First-principles data

H adatom on Al/Co-terminated CoAl(110) with 3.3 PF$_{3}$ per nm² preadsorbed, 0.91 nm² of surface per periodic cell / rev-vdW-DF2 / minimum adsorbate–surface H–Co distance: 1.69 angstrom